Compound	Symmetry	Case	Functional	Remark	Surface formation energy [J/m2]
Ge2Si7C(11-20) slab	No. 160	5.6 Å film	r2SCAN	-	1.15
orthorhombic FeLuO3(100) slab	-	11.0 Å film	r2SCAN	-	1.33
Ru5Zr4Y(110) slab	No. 123	4.6 Å film	HSE06	doubtful: it includes the strain energy of another functional's geometry	2.16
YScInN3	Pmmn	(010) surface, 11.8 Å film	PBEsol	-	0.98
Sc2SeS	P63/mmc	(11-20) surface, 5.5 Å film	HSE06	doubtful: it includes the strain energy of another functional's geometry	1.00
Sn6AuPt2(10-10) slab	No. 162	17.3 Å film	LDA	doubtful: it includes the strain energy of another functional's geometry	1.10
BaIr8P4	I4/m	(110) surface, 7.3 Å film	LDA	doubtful: it includes the strain energy of another functional's geometry	2.51
NaK2SbO4(100) slab	No. 82	15.3 Å film	HSE06	doubtful: it includes the strain energy of another functional's geometry	0.32
CuAuBa2As2(11-20) slab	No. 187	11.0 Å film	r2SCAN	-	0.70
MnRh2Al	Fm-3m	(110) surface, 8.4 Å film	r2SCAN+rVV10	-	2.45
Sn2AlPd6(10-10) slab	No. 189	6.1 Å film	SG4	doubtful: it includes the strain energy of another functional's geometry	1.45
FeLaSi2(100) slab	No. 63	6.2 Å film	PBEsol	-	1.77
GaZn3Cu(010) slab	No. 63	17.2 Å film	r2SCAN	-	1.03
TlCdSb	Pnma	(010) surface, 4.9 Å film	r2SCAN+SOC	-	0.35
LaSr2F8(001) slab	No. 71	18.2 Å film	PBEsol	-	0.61
FeTlBr3(010) slab	No. 62	7.6 Å film	HSE06	doubtful: it includes the strain energy of another functional's geometry	0.06
ZrSc2N3(10-10) slab	No. 164	5.5 Å film	optB88-vdW	doubtful: it includes the strain energy of another functional's geometry	3.05
β-Ni4Mo(100) slab	-	5.7 Å film	HSE06	doubtful: it includes the strain energy of another functional's geometry	3.11
NiBaGe(010) slab	No. 62	4.2 Å film	vdW-DF2	-	0.76
Co3PtNi2	P3m1	(11-20) surface, 6.4 Å film	EAM (force field)	-	2.28
Pt5Ru(110) slab	No. 123	3.9 Å film	r2SCAN	-	2.21
YScAg4	Cmmm	(100) surface, 10.2 Å film	HSE06	doubtful: it includes the strain energy of another functional's geometry	1.08
Sn2Sc6Si(10-10) slab	No. 189	13.3 Å film	LDA	doubtful: it includes the strain energy of another functional's geometry	1.47
AuV5(100) slab	No. 65	8.7 Å film	HISS	doubtful: it includes the strain energy of another functional's geometry	2.64
Zn2Hf3(110) slab	No. 123	6.8 Å film	HSE06	doubtful: it includes the strain energy of another functional's geometry	1.85
ZnSb2(001) slab	No. 96	10.5 Å film	HSE12s	doubtful: it includes the strain energy of another functional's geometry	0.29
AlGa2Rh4Y(10-10) slab	No. 166	3.7 Å film	MACE-MPA-0 (machine-learned potential)	-	1.58
Zn2Ni3Ti(110) slab	No. 123	7.7 Å film	PBEsol	-	1.92
PdIrGe2(100) slab	No. 31	7.3 Å film	LDA	doubtful: it includes the strain energy of another functional's geometry	1.80
ordered In0.2Ga0.2Al0.6Sb(010) slab	No. 44	4.4 Å film	HSE06	-	0.46
CuAu2(010) slab	No. 62	4.0 Å film	r2SCAN	doubtful: it includes the strain energy of another functional's geometry	1.17
CsAsF4	C2	(100) surface, 7.6 Å film	HSE06	-	0.07